Computed values

Formula & System & Theory & Remark & Result \\
\hline
added Sb atom in a-Ti₄₇N₃₃O₂₀ & inserted into the largest voids, then relaxed, average over sites & RPBE on r²SCAN geometries & not checked against measurements; a learned potential made the glass; the glass settled further at some sites & solution energy relative to bulk Sb 0.99 eV \\
reaction H₂* → 2 H* on Al-terminated Al₃Ta(110) precovered with 17.2 Al per nm² & slab area 1.4 × 10⁻¹⁴ cm² per cell & RPBE//rev-vdW-DF2 & not checked against measurements; a stray imaginary mode, so a lower structure may lie near & ΔE_rxn (species adsorbed separately) 0.26 eV \\